With r2SCAN+rVV10, we obtain for an isolated slab with 8 metal-atom layers built from bulk ferroelectric Pca21 ZrO2 in the (011) orientation (polar axis ∥ c, adsorbate-free) (remark: not checked against measurements; it may have no barrier to the lower form; only metastable) an effective coordination number in cation layer 7 (counted from the polarization's positive face) of 6.1 and an effective coordination number in cation layer 8 (counted from the polarization's positive face) of 5.2.